DFT results

## an extra Sn atom in amorphous Ni60Nb40, relaxed from the largest voids, mean over sites
PBEsol on r2SCAN geometries results
remark: the same calculation in r2SCAN missed its lab check; a learned potential made the glass; other atoms move most in some hops; single hops understate the barrier to diffusion
lowest hopping barrier (single jump): 1.48 eV

## an extra Zn atom in amorphous Ru37Ta37N26, relaxed from the largest voids, mean over sites
RPBE on r2SCAN geometries results
remark: the same calculation in r2SCAN missed its lab check; a learned potential made the glass; single hops understate the barrier to diffusion
lowest hopping barrier (single jump): 0.96 eV
insertion energy at the transition state of the easiest hop, with respect to bulk Zn: 2.13 eV

## vanadium interstitial in amorphous Cu50Zr50, atom relaxed after insertion at the largest voids, unweighted mean over sites
RPBE on r2SCAN geometries results
remark: the same calculation in r2SCAN missed its lab check; a learned potential made the glass; single hops understate the barrier to diffusion
lowest hopping barrier (single jump): 0.63 eV

## P_i in amorphous Ta50N32O18, atom relaxed after insertion at the largest voids, unweighted mean over sites
PBEsol on r2SCAN geometries results
remark: the same calculation in r2SCAN missed its lab check; a learned potential made the glass; a lower path may be missing; the glass settled further at some sites; single hops understate the barrier to diffusion
lowest hopping barrier (single jump): 1.60 eV
insertion energy at the transition state of the easiest hop, with respect to bulk P: 0.58 eV

## Y_i in amorphous Zr41Si11N48, atom relaxed after insertion at the largest voids, unweighted mean over sites
PBEsol on r2SCAN geometries results
remark: the same calculation in r2SCAN missed its lab check; a learned potential made the glass; other atoms move most in some hops; single hops understate the barrier to diffusion
lowest hopping barrier (single jump): 1.72 eV

## an extra Nb atom in amorphous W36Si14N50, relaxed from the largest voids, mean over sites
r²SCAN results
remark: this method missed its lab check; a learned potential made the glass; the electronic state varies in some hops; other atoms move most in some hops; single hops understate the barrier to diffusion
lowest hopping barrier (single jump): 1.55 eV
insertion energy at the transition state of the easiest hop, with respect to bulk Nb: 0.46 eV

## Bi_i in amorphous WSi2, atom relaxed after insertion at the largest voids, unweighted mean over sites
RPBE on r2SCAN geometries results
remark: the same calculation in r2SCAN missed its lab check; a learned potential made the glass; other atoms move most in some hops; a lower path may be missing; single hops understate the barrier to diffusion
lowest hopping barrier (single jump): 1.17 eV
insertion energy at the transition state of the easiest hop, with respect to bulk Bi: 3.67 eV

## Sb_i in amorphous NbN, atom relaxed after insertion at the largest voids, unweighted mean over sites
PBEsol on r2SCAN geometries results
remark: the same calculation in r2SCAN missed its lab check; a learned potential made the glass; other atoms move most in some hops; the glass settled further at some sites; single hops understate the barrier to diffusion
lowest hopping barrier (single jump): 2.33 eV

## Na_i in amorphous MoN, atom relaxed after insertion at the largest voids, unweighted mean over sites
r²SCAN results
remark: this method missed its lab check; a learned potential made the glass; some hops end in hardly any well; the glass settled further at some sites; single hops understate the barrier to diffusion
lowest hopping barrier (single jump): 1.19 eV
insertion energy at the transition state of the easiest hop, with respect to bulk Na: 1.32 eV

## an extra K atom in amorphous WSi2, relaxed from the largest voids, mean over sites
RPBE on r2SCAN geometries results
remark: the same calculation in r2SCAN missed its lab check; a learned potential made the glass; other atoms move most in some hops; some hops end in hardly any well; some hops don't start from their lowest state; single hops understate the barrier to diffusion
lowest hopping barrier (single jump): 0.88 eV
insertion energy at the transition state of the easiest hop, with respect to bulk K: 3.99 eV

## Be_i in amorphous WSi2, atom relaxed after insertion at the largest voids, unweighted mean over sites
r²SCAN results
remark: this method missed its lab check; a learned potential made the glass; the glass settled further at some sites; single hops understate the barrier to diffusion
lowest hopping barrier (single jump): 0.73 eV
insertion energy at the transition state of the easiest hop, with respect to bulk Be: 0.71 eV

## Mg_i in amorphous Ti47N33O20, atom relaxed after insertion at the largest voids, unweighted mean over sites
r²SCAN results
remark: this method missed its lab check; a learned potential made the glass; the glass settled further at some sites; other atoms move most in some hops; single hops understate the barrier to diffusion
lowest hopping barrier (single jump): 1.18 eV
insertion energy at the transition state of the easiest hop, with respect to bulk Mg: 1.10 eV